DFT results

## GaRh₂CaGe (I4mm), Cd at the Ga position, on 1 of 5 sublattice sites
r2SCAN+SOC results
density of states within about 0.4 eV of the Fermi level: 0.398 states/eV per atom

## GaZn₂Y₃ (P4/mmm), neutral interstitial O atom, 24-atom host supercell
HSE12s results
density of states within about 0.4 eV of the Fermi level: 0.545 states/eV per atom

## In₇As₂Sb₅ (C2/m), neutral Sb vacancy (site 2 of 3), 42-atom host supercell
r2SCAN+rVV10 results
density of states within about 0.4 eV of the Fermi level: 0.474 states/eV per atom

## hcp iron (P6₃/mmc), substitutional Mo, on 1 of 36 sublattice sites
MS0 results
remark: doubtful
density of states within about 0.4 eV of the Fermi level: 0.837 states/eV per atom
spin polarisation near the Fermi level: -50.30 %
net spin moment of the cell: 92.9 μB
largest spin moment on one atom: 2.756 μB